{"compound": "hexagonal CrPt5", "space_group": "P-62m, No. 189", "method": "PET-OMat-S (machine-learned potential)", "bulk elastic modulus [GPa]": 219}
{"compound": "tetragonal Ru2GeSn", "space_group": "P4/mmm, No. 123", "method": "DFT-PBEsol", "bulk elastic modulus [GPa]": 213}
{"compound": "hexagonal VNi3", "space_group": "P6_3/mmc, No. 194", "method": "DFT-PBEsol", "bulk elastic modulus [GPa]": 242}
{"compound": "Ta5Mn4Rh", "space_group": "P4/mmm", "method": "MACE-MPA-0 (machine-learned potential)", "bulk elastic modulus [GPa]": 232}